First-principles data

La6Mg5Ga in Cmmm / r2SCAN / number of electrons in occupied 5d states per La atom 2.6 / EF-referenced center of mass of the occupied La 5d partial DOS -1.19 eV / number of electrons in occupied 4f states per La atom 0.1 / EF-referenced center of mass of the occupied La 4f partial DOS -0.69 eV / number of electrons in occupied 4s states per Ga atom 1.3 / EF-referenced center of mass of the occupied Ga 4s partial DOS -5.87 eV
Cs2Na2B10O17 in C2/c / r2SCAN / number of electrons in occupied 5p states per Cs atom 5.9 / DOS-weighted average of E − E_VBM over occupied Cs 5p states -6.59 eV / number of electrons in occupied 2p states per B atom 1.1 / DOS-weighted average of E − E_VBM over occupied B 2p states -5.23 eV / number of electrons in occupied 2p states per O atom 4.9 / DOS-weighted average of E − E_VBM over occupied O 2p states -3.15 eV
fcc scandium / r2SCAN / number of electrons in occupied 3d states per Sc atom 1.8 / EF-referenced center of mass of the occupied Sc 3d partial DOS -0.95 eV
PrMnGeO5 in P-1 / r2SCAN+U / number of electrons in occupied 5d states per Pr atom 1.1 / DOS-weighted average of E − E_VBM over occupied Pr 5d states -3.68 eV / number of electrons in occupied 3d states per Mn atom 4.9 / DOS-weighted average of E − E_VBM over occupied Mn 3d states -3.43 eV / number of electrons in occupied 4s states per Ge atom 0.5 / DOS-weighted average of E − E_VBM over occupied Ge 4s states -7.86 eV
ZnInGa2 in P4/mmm / r2SCAN / number of electrons in occupied 3d states per Zn atom 9.9 / EF-referenced center of mass of the occupied Zn 3d partial DOS -7.78 eV / number of electrons in occupied 5s states per In atom 1.2 / EF-referenced center of mass of the occupied In 5s partial DOS -4.64 eV / number of electrons in occupied 5p states per In atom 1.7 / EF-referenced center of mass of the occupied In 5p partial DOS -4.38 eV
Sc6RuCu in I4/mmm / r2SCAN / number of electrons in occupied 3d states per Sc atom 1.9 / EF-referenced center of mass of the occupied Sc 3d partial DOS -1.21 eV / number of electrons in occupied 4d states per Ru atom 7.6 / EF-referenced center of mass of the occupied Ru 4d partial DOS -2.14 eV / number of electrons in occupied 3d states per Cu atom 9.7 / EF-referenced center of mass of the occupied Cu 3d partial DOS -3.39 eV
Cu4Ag3Au2 in C2/m / r2SCAN / number of electrons in occupied 3d states per Cu atom 9.8 / EF-referenced center of mass of the occupied Cu 3d partial DOS -2.48 eV / number of electrons in occupied 4d states per Ag atom 9.9 / EF-referenced center of mass of the occupied Ag 4d partial DOS -5.02 eV / number of electrons in occupied 5d states per Au atom 9.8 / EF-referenced center of mass of the occupied Au 5d partial DOS -4.79 eV
K2Be3Se4 in P2/c / r2SCAN / number of electrons in occupied 3p states per K atom 6.0 / DOS-weighted average of E − E_VBM over occupied K 3p states -13.59 eV / number of electrons in occupied 4p states per Se atom 4.7 / DOS-weighted average of E − E_VBM over occupied Se 4p states -1.96 eV
SrHfAs2 in R-3m / r2SCAN / number of electrons in occupied 5d states per Hf atom 2.7 / number of electrons in occupied 4s states per As atom 1.6 / EF-referenced center of mass of the occupied As 4s partial DOS -10.56 eV / number of electrons in occupied 4p states per As atom 4.3 / EF-referenced center of mass of the occupied As 4p partial DOS -2.49 eV
Y6Pd2S in P21/c / r2SCAN / number of electrons in occupied 4d states per Y atom 2.0 / EF-referenced center of mass of the occupied Y 4d partial DOS -1.59 eV / number of electrons in occupied 4d states per Pd atom 9.2 / EF-referenced center of mass of the occupied Pd 4d partial DOS -3.45 eV / number of electrons in occupied 3p states per S atom 4.6 / EF-referenced center of mass of the occupied S 3p partial DOS -5.10 eV
TiPtSi in P21/m / r2SCAN / number of electrons in occupied 3d states per Ti atom 2.9 / EF-referenced center of mass of the occupied Ti 3d partial DOS -2.16 eV / number of electrons in occupied 5d states per Pt atom 8.9 / EF-referenced center of mass of the occupied Pt 5d partial DOS -4.82 eV / number of electrons in occupied 3p states per Si atom 3.1 / EF-referenced center of mass of the occupied Si 3p partial DOS -4.33 eV
Ti2Pt2AlSb in I-42d / r2SCAN / number of electrons in occupied 3d states per Ti atom 2.8 / DOS-weighted average of E − E_VBM over occupied Ti 3d states -1.70 eV / number of electrons in occupied 5d states per Pt atom 8.9 / DOS-weighted average of E − E_VBM over occupied Pt 5d states -4.08 eV / number of electrons in occupied 3p states per Al atom 2.5 / DOS-weighted average of E − E_VBM over occupied Al 3p states -2.35 eV